First-principles data

Zr2(PO4)2(SeO4) [Cc, No. 9] | DFT (r2SCAN) | heat of formation: -2.50 eV/atom
FePdF6 [R-3, No. 148] | r²SCAN+U | stiffness coefficient c11: 63.8 GPa | stiffness coefficient c12: -2.3 GPa | stiffness coefficient c13: 33.3 GPa | stiffness coefficient c33: 94.4 GPa | stiffness coefficient c44: 48.4 GPa | stiffness coefficient c14: -23.3 GPa
C16H6O10Ti2 [I4122, No. 98] | r²SCAN+rVV10 shifted to the HSE06 gap | n(E ⊥ c) at 589 nm: 1.54 | refractive index n_c at 589 nm: 1.79
ordered CuGe0.75Si0.25O3 [Pmm2, No. 25] | r²SCAN+U+rVV10 | Si 3p orbital occupancy per atom: 0.9 | silicon 3p band centre (filled states only, valence band top at zero): -5.19 eV | O 2p orbital occupancy per atom: 5.1 | oxygen 2p band centre (filled states only, valence band top at zero): -3.35 eV